Calculated properties

Within DFT (r2SCAN), cubic Cs2TiF6 (No. 225) is found to have a Cs 5p orbital occupancy per atom of 6.0, a band center ε_5p − E_VBM of occupied Cs states of -3.84 eV, a Ti 3d orbital occupancy per atom of 1.8, a band center ε_3d − E_VBM of occupied Ti states of -2.13 eV, a F 2p orbital occupancy per atom of 5.6 and a band center ε_2p − E_VBM of occupied F states of -0.98 eV.